{"formula": "conversion of Al(CH3CH(CH2)CH3)3 and RuCl4 into Al(CH3CH(CH2)CH3)3Cl and RuCl3 (all adsorbed) on the aluminum-terminated (100) face of RuAl", "xc": "harmonic transition-state theory on optB88-vdW//rev-vdW-DF2", "remark": "the same calculation in rev-vdW-DF2 missed its lab check on barriers; a lower minimum lies just before the saddle; further bonds break past the saddle", "200 °C forward rate constant per site at unit coverages, log10(k/s⁻¹)": 8.7, "300 °C forward rate constant per site at unit coverages, log10(k/s⁻¹)": 9.4, "400 °C forward rate constant per site at unit coverages, log10(k/s⁻¹)": 9.8}
{"formula": "HfO2", "sg": "Pca21", "case": "C on O's site next to a vacancy of O, charge +1, spin 1/2, on the O site with 4 Hf at a mean 2.18 Å and the O site with 4 Hf at a mean 2.18 Å, about C1 symmetry, nucleus: Hf with 6 O at 1.99 to 2.84 Å and 1 C at 2.15 Å, 2.15 Å from the atom with the most spin", "xc": "DD-PBE0 on HSE06 geometries", "remark": "this charge is never the stable one; the electron may be partly the host's own", "Voronoi spin population of the atom [electrons]": 0.005}